Simulation summary

crystal  space group  system  functional  result
L12 PtNi3  Pm-3m  neutral Ni vacancy, 32-atom cell  r²SCAN  density of states within about 0.4 eV of the Fermi level 1.133 states/eV per atom; spin polarisation near the Fermi level -71.38 %; net spin moment of the cell 22.97 μB; largest spin moment on one atom 1.046 μB
Co2FeAl  Fm-3m  Ni substituting for Fe, 1 in 8  GGA-PBE  density of states within about 0.4 eV of the Fermi level 0.479 states/eV per atom; net spin moment of the cell 37.96 μB; largest spin moment on one atom 2.744 μB
Hf2Zr2CN2  R3m  neutral Hf interstitial, 28-atom cell  rSCAN  density of states within about 0.4 eV of the Fermi level 0.318 states/eV per atom
FeNiB₂  Pmn2₁, No. 31  neutral iron vacancy, 32-atom cell  r²SCAN  density of states within about 0.4 eV of the Fermi level 0.385 states/eV per atom
NbMo₃S₅Se₃  P3m1, No. 156  -  PBE+D3(BJ)  density of states within about 0.4 eV of the Fermi level 0.203 states/eV per atom
LiMgPt₄  P6̄, No. 174  neutral magnesium on the lithium site, 36-atom cell  GGA-PBE  density of states within about 0.4 eV of the Fermi level 0.510 states/eV per atom
Heusler TiFe2Sn  Fm-3m  -  GGA-PBE  density of states within about 0.4 eV of the Fermi level 0.411 states/eV per atom
HfTa₂Mo₃C₆  Pm, No. 6  -  LDA  density of states within about 0.4 eV of the Fermi level 0.406 states/eV per atom
GeSi₃C₃Sn  P3m1, No. 156  nitrogen replacing carbon (next to 3 Si and 1 Sn), 16.7% N  r²SCAN  density of states within about 0.4 eV of the Fermi level 0.154 states/eV per atom
TaNbC  P3m1, No. 156  tungsten replacing niobium, 1 in 9  LAK  density of states within about 0.4 eV of the Fermi level 0.300 states/eV per atom
HfPtSe₂Te₂  -  neutral tellurium on the selenium site (next to 1 Hf and 2 Pt) in a sheet, 36-atom cell  GGA-PBE  density of states within about 0.4 eV of the Fermi level 0.241 states/eV per atom
HfFePb  P6̄2m, No. 189  -  GGA-PBEsol  density of states within about 0.4 eV of the Fermi level 0.875 states/eV per atom; spin polarisation near the Fermi level -12.62 %; largest spin moment on one atom 1.644 μB
HfScN₂  P4/mmm, No. 123  -  r²SCAN  density of states within about 0.4 eV of the Fermi level 0.199 states/eV per atom; highest zone-centre vibration of the computed cell 518.5 cm⁻¹; energy of mixing from HfN and ScN in the Fm-3m structure -87.04 meV/atom
NaAlSi  P4/nmm, No. 129  neutral sodium vacancy, 24-atom cell  LDA  density of states within about 0.4 eV of the Fermi level 0.209 states/eV per atom
Zr₅Al₂C₃  R3̄m, No. 166  -  LDA  density of states within about 0.4 eV of the Fermi level 0.348 states/eV per atom
Ti₂Pt₂GeSi  Pmn2₁, No. 31  aluminum replacing silicon, 1 in 4  GGA-PBEsol  density of states within about 0.4 eV of the Fermi level 0.524 states/eV per atom